Computed values

compound	space group	case	method	remark	result
TaMn2Ga	Fm-3m	-	r²SCAN	-	DOS near E_F (about ±0.2 eV) 0.632 states/eV per atom; average electron speed at the Fermi level 3.535 10⁵ m/s; near-E_F spin polarization -2.67 %; arithmetic mean of the Voigt and Reuss shear moduli 60.54 GPa; aggregate Young's modulus Y (VRH) 154.3 GPa; c11 152.8 GPa
Ti2NbCo3	Amm2	at 5 GPa	GGA-PBEsol	-	DOS near E_F (about ±0.2 eV) 1.329 states/eV per atom; near-E_F spin polarization -24.98 %; maximum spin magnetic moment on a single atom 0.977 μB
Ti2Sn	P6_3/mmc	-2.4% biaxial strain in the (10-10) plane	r2SCAN+SOC	-	DOS near E_F (about ±0.2 eV) 0.468 states/eV per atom; energy difference ΔE with respect to the unstrained lattice 17.02 meV/atom; average in-plane stress (tensile positive) -6.473 GPa
P2O2Se	I4/mmm	-	WC	-	DOS near E_F (about ±0.2 eV) 0.131 states/eV per atom
Ir5Zn3	Cmmm	-	vdW-DF2	-	DOS near E_F (about ±0.2 eV) 1.159 states/eV per atom
YTi2BiO6	I4mm	-	r²SCAN	-	DOS near E_F (about ±0.2 eV) 0.179 states/eV per atom; near-E_F spin polarization 78.27 %; maximum spin magnetic moment on a single atom 0.807 μB
Zr3ReAl3Si2	P-62m	+3% uniaxial strain along [0001], other dimensions held	GGA-PBEsol	-	DOS near E_F (about ±0.2 eV) 0.559 states/eV per atom; energy difference ΔE with respect to the unstrained lattice 11.36 meV/atom; uniaxial stress (+ tensile, − compressive) 7.000 GPa
Co2Se	Cmcm	on the lattice of Co2Te	SCAN+rVV10	-	DOS near E_F (about ±0.2 eV) 0.792 states/eV per atom; near-E_F spin polarization -39.19 %; maximum spin magnetic moment on a single atom 1.829 μB
CdZn2BiSb	P-3m1	-1.5% biaxial strain in the (0001) plane	HSE	-	DOS near E_F (about ±0.2 eV) 0.239 states/eV per atom
WGe2	P6_222	-	LDA+SOC	-	DOS near E_F (about ±0.2 eV) 0.328 states/eV per atom
IrCo5Pt2	Amm2	-	GGA-PBEsol	doubtful: two programs disagree under PBEsol	DOS near E_F (about ±0.2 eV) 0.907 states/eV per atom
Au3PO4	P-43m	-	PBEsol+D3(BJ)	-	DOS near E_F (about ±0.2 eV) 0.286 states/eV per atom
VPd5Si	P4/mmm	on the lattice of TiPd5Si	LDA (VWN)	-	DOS near E_F (about ±0.2 eV) 0.801 states/eV per atom; near-E_F spin polarization 86.24 %; maximum spin magnetic moment on a single atom 1.371 μB
LaAu2ZnSn	P4/nmm	-	mBEEF	doubtful	DOS near E_F (about ±0.2 eV) 0.292 states/eV per atom
Sc5Sb	Cmmm	on the lattice of Ti5Sb	GGA-PBEsol	-	DOS near E_F (about ±0.2 eV) 1.281 states/eV per atom
AgZn5	Cmmm	+1.2% biaxial strain in the (001) plane	vdW-DF-cx	-	DOS near E_F (about ±0.2 eV) 0.281 states/eV per atom
Sc4NiPd2Zn	R-3m	-	HISS+SOC	-	DOS near E_F (about ±0.2 eV) 0.493 states/eV per atom
Fe7Pt	Cmmm	-	GGA-PBEsol	-	DOS near E_F (about ±0.2 eV) 0.947 states/eV per atom; near-E_F spin polarization 13.22 %; maximum spin magnetic moment on a single atom 2.578 μB
CdYCu4	F-43m	-	GGA-PBEsol	-	DOS near E_F (about ±0.2 eV) 0.452 states/eV per atom; arithmetic mean of the Voigt and Reuss shear moduli 53.97 GPa; aggregate Young's modulus Y (VRH) 140.3 GPa; c11 175.5 GPa; c12 87.81 GPa; c44 62.01 GPa
SbP5	Cm	-1.5% biaxial strain in the (001) plane	LDA	-	DOS near E_F (about ±0.2 eV) 0.130 states/eV per atom
Sc5BiSe4	Immm	-1% biaxial strain in the (001) plane	optB88-vdW	-	DOS near E_F (about ±0.2 eV) 0.588 states/eV per atom
OsRhPtNi	Pmmm	+3.6% biaxial strain in the (010) plane	r²SCAN	-	DOS near E_F (about ±0.2 eV) 1.548 states/eV per atom; average electron speed at the Fermi level 2.851 10⁵ m/s; energy difference ΔE with respect to the unstrained lattice 44.07 meV/atom; average in-plane stress (tensile positive) 13.38 GPa
NiCo4Ge2	R-3m	+0.75% biaxial strain in the (0001) plane	BEEF-vdW	-	DOS near E_F (about ±0.2 eV) 0.953 states/eV per atom; near-E_F spin polarization -35.70 %; maximum spin magnetic moment on a single atom 0.641 μB
RhPt5	P4/mmm	+3% biaxial strain in the (001) plane	GGA-PBEsol	-	DOS near E_F (about ±0.2 eV) 1.808 states/eV per atom; energy difference ΔE with respect to the unstrained lattice 22.16 meV/atom; average in-plane stress (tensile positive) 7.311 GPa
ReFeAl	I4mm	-	r2SCAN-L	-	DOS near E_F (about ±0.2 eV) 0.899 states/eV per atom; average electron speed at the Fermi level 1.711 10⁵ m/s
Cr2MoVN4	P-6m2	-0.75% biaxial strain in the (0001) plane	r²SCAN	-	DOS near E_F (about ±0.2 eV) 0.458 states/eV per atom; energy difference ΔE with respect to the unstrained lattice 2.195 meV/atom; average in-plane stress (tensile positive) -5.609 GPa
Hf4Mo	Fmmm	-	HSEsol	-	DOS near E_F (about ±0.2 eV) 1.069 states/eV per atom; ΔE (vs. R-3m phase) 147.3 meV/atom
Cr4Zn2CP	P-3m1	-	r²SCAN	doubtful: it relaxed to a cell whose proportions differ from the given one's by over 8%	DOS near E_F (about ±0.2 eV) 0.687 states/eV per atom; near-E_F spin polarization 46.18 %; maximum spin magnetic moment on a single atom 2.781 μB
TiTa2Ge2	P4/mbm	-	LDA	-	DOS near E_F (about ±0.2 eV) 0.353 states/eV per atom
NiAgAl2	Fm-3m	-	SCAN	-	DOS near E_F (about ±0.2 eV) 0.217 states/eV per atom; average electron speed at the Fermi level 11.33 10⁵ m/s
epsilon1-Cu3Ge	Pmmn	+1.6% uniaxial strain along [010]	r²SCAN	-	DOS near E_F (about ±0.2 eV) 0.261 states/eV per atom; energy difference ΔE with respect to the unstrained lattice 0.873 meV/atom; uniaxial stress (+ tensile, − compressive) 1.748 GPa
La4RuAg3	Pmm2	-	HSEsol	-	DOS near E_F (about ±0.2 eV) 0.603 states/eV per atom